hydroxylated α-quartz SiO2(0001) (9.7 geminal silanols/nm²), etch step (*O)2SiF(OH) + HCl(g) → (*O)2SiClF + H2O(g) (HCl replacing OH), simulation cell of 1.44 nm² by HSE06-D3(BJ)//r2SCAN+rVV10 with a ωB97M-V cluster correction (remark: r2SCAN+rVV10 missed its lab check on barriers) => activation barrier (from the adsorbed state) 1.13 eV, transition-state energy (relative to the separated reactants) 0.88 eV, reverse barrier (from the adsorbed products) 0.71 eV, overall barrier (largest rise from any state to a later one, desorption included) 1.13 eV
Si(111), with one H on each top Si atom, etch step (*Si)SiCl3 + HF(g) + H2O(g) → *SiH + H2O(g) + SiCl3F(g) (HF breaking the last Si-Si back bond, with H2O as the proton's relay), 1.15 nm² cell by rev-vdW-DF2//r2SCAN+rVV10 (remark: r2SCAN+rVV10 missed its lab check on barriers; a higher saddle may lie on the way; the saddle covers only a later part of the step) => activation barrier (from the adsorbed state) 1.87 eV, transition-state energy (relative to the separated reactants) 1.15 eV
amorphous-phase Si2N2O, reaction Si-O + NH3 → Si-NH2 + H-O of one molecule with one Si-O bond, average of 3 typical bonds by r2SCAN on r2SCAN+rVV10 geometries (remark: barely checked against measurements; a learned potential made the glass; probably about 0.2 eV too low, to judge by coupled cluster on molecules; at some sites the attacked bond doesn't fully break; includes the molecule's move from another atom, where it may react more easily; at some sites a higher saddle may lie on the way) => activation barrier (from the molecule's lowest state beside the bond) 2.98 eV
fluorinated monoclinic ZrO2(-111), with 18.0 F per nm², etch step *ZrF4 + HCl(g) → *ZrF4-Cl + H (on 1 O) (HCl splitting its H-Cl bond), at a site with one Zr that starts bonded to O at 1.97, O at 1.99, O at 2.24, F at 2.02, F at 2.07, F at 2.16 and F at 2.36 Å, 1.33 nm² cell by r2SCAN+rVV10 (remark: not checked against measurements; a lower path may exist; the saddle may be that of another motion; the surface is metastable, as it has a lower form) => activation barrier (from the adsorbed state) 1.43 eV, transition-state energy (relative to the separated reactants) 1.03 eV, overall barrier (largest rise from any state to a later one) 1.43 eV